Calculated properties

| Crystal | System | Functional | Remark | Result |
|---|---|---|---|---|
| reaction Ru(cymene)(tmm)* + O* → Ru(cyclo[C(CH(CH3)2)CHCHC(CH2)CHCH])(tmm)* + OH* on Ru(0001) | cymene: p-cymene, tmm: trimethylenemethane | harmonic transition-state theory on optB88-vdW//rev-vdW-DF2 | the same calculation in rev-vdW-DF2 missed its lab check on barriers; an adsorbate's ring lies on the surface, and has nearly left its metal | log10 of the backward rate constant in s⁻¹ (300 °C, per site at unit coverages) -20.0 |
| cyclo[CH$_2$CH$_2$CH$_2$CH$_2$CH$_2$CH$_2$CH$_2$CH$_2$]* → cyclo[CH$_2$CH$_2$CH$_2$CH$_2$CH$_2$CH$_2$CH$_2$CH]* + H* on Ir(100) | - | harmonic transition-state theory on RPBE//rev-vdW-DF2 | - | log10 of the backward rate constant in s⁻¹ (300 °C, per site at unit coverages) 7.0; log10 of the reaction probability per collision from the gas (300 °C) -10.5 |